First-principles data

PbIn15O24 in P1 was studied in HSE06, where its total magnetic moment per atom equals 0.0 μB per atom.
Within HSE06, BaGeSi5N8 in Cm is found to have a total magnetic moment per atom of 0.0 μB per atom.
Cs3SbO3 in P2_13 was studied in r2SCAN+rVV10, where its total magnetic moment per atom equals 0.0 μB per atom.
Ti4Ta3Hg2B12 in P-3m1 was studied in r2SCAN, where its total magnetic moment per atom equals 0.0 μB per atom.
Within PBEsol, Ta2Co3Ga in P6_3/mmc is found to have a total magnetic moment per atom of 0.0 μB per atom.
Within r2SCAN, CrIr3 in I4/mmm is found to have a total magnetic moment per atom of 0.0 μB per atom.
Within r2SCAN, Ga2AlP3 in P3m1 is found to have a total magnetic moment per atom of 0.0 μB per atom.
Within r2SCAN, Pt3In5 in P4/nmm is found to have a total magnetic moment per atom of 0.0 μB per atom.